{"formula": "orthorhombic Lu5Os7Ge6", "sg": "Amm2, orthorhombic", "xc": "r2SCAN", "net magnetization [Bohr magnetons per atom]": 0.00}
{"formula": "KCaI3", "sg": "Cmcm", "xc": "PBE", "net magnetization [Bohr magnetons per atom]": 0.00}
{"formula": "orthorhombic ZrIrP", "sg": "Pnma, orthorhombic", "xc": "r2SCAN", "net magnetization [Bohr magnetons per atom]": 0.00}
{"formula": "monoclinic LiFe4CrO8", "sg": "C2/m, monoclinic", "experiment": "Li0.5Fe2Cr0.5O4 (alloy, spinel): saturation moment per atom = 0.214 μB (0 K)", "xc": "PBE+U", "net magnetization [Bohr magnetons per atom]": 0.21}
{"formula": "π-Mg3FeAl9Si5", "xc": "PBE", "net magnetization [Bohr magnetons per atom]": 0.00}
{"formula": "orthorhombic CsDyZnSe3", "sg": "Cmcm, orthorhombic", "xc": "r2SCAN", "remark": "4f moments left out", "net magnetization [Bohr magnetons per atom]": 0.00}
{"formula": "orthorhombic K2CdSiS4", "sg": "C222, orthorhombic", "xc": "HSEsol", "net magnetization [Bohr magnetons per atom]": 0.00}
{"formula": "orthorhombic CaCuO2", "sg": "Cmcm, orthorhombic", "xc": "PBEsol", "net magnetization [Bohr magnetons per atom]": 0.00}
{"formula": "rhombohedral RbGa25Ge23Te24", "sg": "R3, rhombohedral", "xc": "r2SCAN+rVV10", "net magnetization [Bohr magnetons per atom]": 0.00}
{"formula": "monoclinic Ni2BeSi", "sg": "P21, monoclinic", "xc": "PBEsol", "net magnetization [Bohr magnetons per atom]": 0.00}
{"formula": "BaSc2ZrSe6", "sg": "P312", "xc": "r2SCAN+rVV10", "net magnetization [Bohr magnetons per atom]": 0.00}
{"formula": "monoclinic Li2FeS2", "sg": "Pc, monoclinic", "xc": "r2SCAN", "net magnetization [Bohr magnetons per atom]": 0.00}